reaction Ti(CH3)Cl3(g) + 9/2 [Al(CH3)2Cl]2(g) → Al3Ti(s) + 6 Al(CH3)Cl2(g) + 13 CH3(g) | CCSD(T) with measured sublimation enthalpies and rev-vdW-DF2's formation energy of the solid | enthalpy change of the reaction at 298 K 26.85 eV
Mo(PF3)6(g) + 18 H2(g) → Mo(s) + 6 PH3(g) + 18 HF(g) | ωB97M-V with measured sublimation enthalpies (remark: this method missed its lab check) | enthalpy change of the reaction at 298 K 11.23 eV
reaction Rh(acac)3(g) + 9 NH3(g) → Rh(s) + 9 HCN(g) + 6 CO(g) + 39/2 H2(g), acac: acetylacetonate | ωB97M(2) with measured sublimation enthalpies (remark: the same calculation in ωB97M-V missed its lab check) | enthalpy change of the reaction at 298 K 21.66 eV
reaction 3 Rh(Me-amd)(CO)2(g) + 4 SiH3CH3(g) → Rh3Si4(s) + 3 HMe-amd(g) + 2 C2H4(g) + 6 CO(g) + 13/2 H2(g), HMe-amd: N,N'-dimethylacetamidine, Me-amd: N,N'-dimethylacetamidinate | CCSD(T) with measured sublimation enthalpies and rev-vdW-DF2's formation energy of the solid | enthalpy change of the reaction at 298 K -1.95 eV
Ru(CH2CHCHCH2)(CO)3 + 3/4 CH3CH2OH → Ru + 1/4 CH2CHCHCH2 + 3/4 CH3CHO + 3 CH2CO (Ru solid, all other species in the gas phase) | ωB97M-V with measured sublimation enthalpies (remark: this method missed its lab check) | enthalpy change of the reaction at 298 K 2.65 eV
reaction Ir(MeCp)(chd)(g) + 12 (CH3)2NNH2(g) → Ir(s) + 12 CH3NCH2(g) + 12 HCN(g) + 39/2 H2(g), chd: 1,3-cyclohexadiene | CCSD(T) with measured sublimation enthalpies | enthalpy change of the reaction at 298 K 13.92 eV
the reaction NiCp(NO)(g) + 2/3 Si3H8(g) → NiSi2(s) + CpH(g) + 13/6 H2(g) + NO(g) | ωB97M(2) with measured sublimation enthalpies and rev-vdW-DF2's formation energy of the solid (remark: the same calculation in ωB97M-V missed its lab check) | enthalpy change of the reaction at 298 K -0.38 eV
reaction TiCpCl3(g) + 7/2 SiH3N(CH3)2(g) → TiSi2(s) + 7/2 CH3NCH2(g) + 3/2 SiCl2(g) + 5/2 C2H4(g) + 9/2 H2(g) | ωB97M-V with measured sublimation enthalpies and rev-vdW-DF2's formation energy of the solid (remark: this method missed its lab check) | enthalpy change of the reaction at 298 K 6.65 eV
the reaction MoI4(g) + 3 SiH3CH3(g) → MoSi2(s) + SiI4(g) + 9/2 H2(g) + 3 CH3(g) | ωB97M(2) with measured sublimation enthalpies and rev-vdW-DF2's formation energy of the solid (remark: the same calculation in ωB97M-V missed its lab check) | enthalpy change of the reaction at 298 K 2.42 eV
reaction TaBr5(g) + 9/2 SiH3N(CH3)2(g) → TaSi2(s) + 9/2 CH3NCH2(g) + 5/2 SiBr2(g) + 9 H2(g) | ωB97M(2) with measured sublimation enthalpies and rev-vdW-DF2's formation energy of the solid (remark: the same calculation in ωB97M-V missed its lab check) | enthalpy change of the reaction at 298 K 8.26 eV
the reaction 3 Mo(N(CH3)2)4(g) + SiH3CH3(g) → Mo3Si(s) + 12 CH3NCH2(g) + 7 H2(g) + CH4(g) | ωB97M-V with measured sublimation enthalpies and rev-vdW-DF2's formation energy of the solid (remark: this method missed its lab check) | enthalpy change of the reaction at 298 K 4.07 eV
the reaction TiBr4(g) + 3/2 SiH4(g) → TiSi(s) + 1/2 SiBr2(g) + 3/2 H2(g) + 3 HBr(g) | ωB97M(2) with measured sublimation enthalpies and rev-vdW-DF2's formation energy of the solid (remark: the same calculation in ωB97M-V missed its lab check) | enthalpy change of the reaction at 298 K 2.63 eV
the reaction CoH(PF3)4(g) + 1/2 Si2H6(g) → CoSi(s) + 4 PF3(g) + 2 H2(g) | ωB97M(2) with measured sublimation enthalpies and rev-vdW-DF2's formation energy of the solid (remark: the same calculation in ωB97M-V missed its lab check) | enthalpy change of the reaction at 298 K 2.58 eV